- 4H-SiC [P63mc], Ni on C's site, 4H polytype, quasi-cubic (k) C site, neutral, averaged over directions: PBEsol (partly with r2SCAN force constants) + T-matrix and Boltzmann transport (remark: the same calculation in r2SCAN missed its lab check; from a small supercell, whose images affect the defect strongly) threshold defect concentration (lowering the lattice thermal conductivity at 300 K by 10%) 7.4e+17 cm⁻³, threshold defect concentration (lowering the lattice thermal conductivity at 300 K by 50%) 1.9e+19 cm⁻³